{"compound": "amorphous Zr2Al2O7", "system": "interstitial N, mean over sites", "method": "DFT-HSE06", "remark": "this method failed its lab check; a learned potential made the glass", "effective correlation energy U (charge 0) [eV]": 0.22, "effective correlation energy U (charge -1) [eV]": 0.93, "effective correlation energy U (charge -2) [eV]": -0.73}
{"compound": "71SnO2–18.3Ga2O3–10.7WO3 glass (mol%)", "method": "r2SCAN+rVV10", "remark": "a learned potential made the glass", "Cahill-Pohl minimum thermal conductivity at 300 K [W/(m K)]": 0.97, "Cahill-Pohl minimum thermal conductivity at high temperature [W/(m K)]": 1.1, "longitudinal speed of sound [km/s]": 5.20, "transverse speed of sound [km/s]": 2.71}